First-principles data

MnCo$_{4}$Ni in P-3m1; DFT (r2SCAN); mean atomic volume: 11 Å³ per atom
MgSiAs$_{2}$ in Pna2$_{1}$; DFT (r2SCAN); mean atomic volume: 23 Å³ per atom
RbKLuYO$_{4}$ in Pmma; DFT (r2SCAN); crystallographic density D$_{x}$: 5.82 g/cm³; ΔE vs. competing phases: 8 meV per atom; crystal binding energy relative to isolated atoms: 5.65 eV per atom
CsK$_{2}$Bi in F-43m; r²SCAN+rVV10; mean atomic volume: 44 Å³ per atom
LiFeScS$_{3}$ in C2/m; r²SCAN+rVV10; crystallographic density D$_{x}$: 3.37 g/cm³; ΔE vs. competing phases: 63 meV per atom; crystal binding energy relative to isolated atoms: 4.81 eV per atom
LaCuSeS in Pnma; DFT-PBE; mean atomic volume: 25 Å³ per atom
LiBPO$_{4}$F in Cc; DFT (r2SCAN); mean atomic volume: 11 Å³ per atom
Li$_{4}$MgNiSn$_{2}$ in Pmm2; DFT (r2SCAN); calculated electronic band gap: 0.0 eV
TlBa$_{2}$TaO$_{6}$ in Fm-3m; DFT (r2SCAN); crystallographic density D$_{x}$: 8.38 g/cm³; crystal binding energy relative to isolated atoms: 5.79 eV per atom
KGaGe in P-6m2; DFT (r2SCAN); G-modulus: 25 GPa; Young's modulus: 60 GPa
Li$_{4}$Cr$_{2}$H$_{13}$ in P1; DFT (r2SCAN); crystallographic density D$_{x}$: 1.51 g/cm³; ΔE vs. competing phases: 81 meV per atom; crystal binding energy relative to isolated atoms: 2.45 eV per atom
Ta$_{4}$FeP in I422; DFT (r2SCAN); E$_{form}$: -0.5 eV per atom
SrRh$_{2}$H$_{6}$ in Fd-3m; DFT (r2SCAN); crystallographic density D$_{x}$: 5.89 g/cm³; crystal binding energy relative to isolated atoms: 3.36 eV per atom; Fermi-level density of states: 0.24 per eV per atom
rock-salt CsCl; hybrid DFT (HSE06); calculated direct band gap: 6.31 eV [measured: CsCl (CsCl type, Pm-3m): band gap 8.3 eV (mostly low-temperature values)]
Na2UF6 in P4/nmm; r²SCAN+U (remark: the magnetic order is undecided); magnetic moment: 0.0 Bohr magnetons per atom
Tl$_{4}$SiS$_{4}$ in Cc; HSEsol; calculated direct band gap: 2.74 eV; calculated SOC-corrected band gap: 2.19 eV; crystallographic density D$_{x}$: 6.59 g/cm³; ΔE vs. competing phases: -25 meV per atom [measured: Tl4SiS4 (monoclinic): density 6.59 g/cm³ (calculated from lattice parameters, X-ray); Tl4SiS4 (phase not stated): band gap 2.2 eV]